crystal & symmetry & system & theory & change in cell volume [%] \\
\hline
NaBiS2 & P4/mmm, #123 & at 2 GPa & DFT (r2SCAN) & -2.974 \\
In2AlP2As & P3m1, #156 & at 2 GPa & DFT-PBE & -2.971 \\
Ni3Cu4 & I4/mmm & at 12 GPa & DFT-PBEsol & -5.351 \\
Li8HfO6 & R-3, #148 & at 12 GPa & DFT-PBEsol & -9.178 \\
HfZr2NbO8 & R-3m & at 7.5 GPa & DFT-PBEsol & -2.643 \\
ordered AlP0.5Sb0.5 & R3m, #160 & at 0.5 GPa & DFT-PBE & -0.796 \\
Pt2Pd3Ge2Si3 & P3m1 & at 10 GPa & DFT (r2SCAN) & -6.761 \\
Ag3Sn & P-6m2, #187 & at 5 GPa & DFT (LDA) & -4.182 \\
ordered Mg0.6Zn0.4O & R-3m, #166 & at 4 GPa & DFT-PBE & -2.385 \\
La4TiCAs4 & P-6m2, #187 & at 6 GPa & DFT-PBEsol & -9.267 \\
NiCuAl6 & P-6m2 & at 12 GPa & DFT (LDA) & -9.049 \\
CaAl2ZrO6 & R32, #155 & at 4.5 GPa & DFT-PBEsol & -2.192 \\